Computed values

compound	space group	system	method	remark	result
trigonal GeSe2	P-3m1	Cr_{Ge}, sublattice concentration 1/9	rev-vdW-DF2	doubtful	mean density of states in a window of roughly ±0.4 eV centred on EF 0.419 states/eV per atom; spin polarization near the Fermi level -1.19 %
rhombohedral Ta-W-Co-Cu compound TaWCo3Cu	R3m	neutral V_{Ta}, 24 atoms/cell	GGA-PBE	-	mean density of states in a window of roughly ±0.4 eV centred on EF 1.245 states/eV per atom
trigonal S3Se3Ti2Zr	P3m1	As_{Se} (site 1 of 3), doped with 8.33% arsenic	r2SCAN meta-GGA	-	mean density of states in a window of roughly ±0.4 eV centred on EF 0.257 states/eV per atom
Si5Ge2Sn3	Cm	-	GGA-PBE	-	mean density of states in a window of roughly ±0.4 eV centred on EF 0.093 states/eV per atom
NiAl5	P2/m	neutral Ni-on-Al antisite (next to 10 Al and 2 Ni), 36-atom cell	r2SCAN meta-GGA	-	mean density of states in a window of roughly ±0.4 eV centred on EF 0.354 states/eV per atom
monoclinic As3B5GaSb3	Cm	-	r2SCAN meta-GGA	-	mean density of states in a window of roughly ±0.4 eV centred on EF 0.051 states/eV per atom; mixing enthalpy with respect to Cm GaB5As6 and Cm GaB5Sb6 72.22 meV atom⁻¹
orthorhombic GeMgSbY2	Pmc21	-	r²SCAN+rVV10	-	mean density of states in a window of roughly ±0.4 eV centred on EF 0.394 states/eV per atom
La2CoIn8	P4/mmm	Pb substituting for In (site 3 of 3), 12.5% Pb	SCAN	-	mean density of states in a window of roughly ±0.4 eV centred on EF 0.490 states/eV per atom
hexagonal niobium molybdenum selenide NbMoSe4	P-6m2	-	SCAN	-	mean density of states in a window of roughly ±0.4 eV centred on EF 0.377 states/eV per atom
hexagonal thorium copper hydride ThCu2H2	P6/mmm	-	r²SCAN+SOC	-	mean density of states in a window of roughly ±0.4 eV centred on EF 0.431 states/eV per atom
hexagonal CHfNNb	P-6m2	neutral N_{i}, 32 atoms/cell	r2SCAN meta-GGA	-	mean density of states in a window of roughly ±0.4 eV centred on EF 0.189 states/eV per atom
YAuSn	P63mc	neutral Au vacancy, 36-atom cell	WC	-	mean density of states in a window of roughly ±0.4 eV centred on EF 0.196 states/eV per atom
rhombohedral Lu-Ir-Ag-Bi compound Lu2IrAgBi2	R3m	-	GGA-PBEsol	-	mean density of states in a window of roughly ±0.4 eV centred on EF 0.143 states/eV per atom
monoclinic cobalt nickel silicide Co2Ni3Si10	C2/m	Pt_{Ni} (site 2 of 2), sublattice concentration 1/6	DFT-LDA	-	mean density of states in a window of roughly ±0.4 eV centred on EF 0.197 states/eV per atom
WNbSi4	I41/amd	-	GGA-PBEsol	-	mean density of states in a window of roughly ±0.4 eV centred on EF 0.270 states/eV per atom
tetragonal tantalum boride Ta3B2	P4/mbm	neutral V_{B}, 30 atoms/cell	r2SCAN meta-GGA	-	mean density of states in a window of roughly ±0.4 eV centred on EF 0.339 states/eV per atom